Computed values

crystal  symmetry  case  theory  electron affinity (EA) [eV]
rhombohedral SnGe  R3̄m, rhombohedral  (112̄0) surface, 6.6 Å slab, dangling bonds saturated with H  DFT (PBE)  3.98